Simulation summary

1. BaMg2S3 (space group Immm, #71): HSEsol computed smallest direct gap 3.211 eV
2. BiLaO6Sc2 (space group Imm2, #44): RS-DDH+SOC computed smallest direct gap 4.168 eV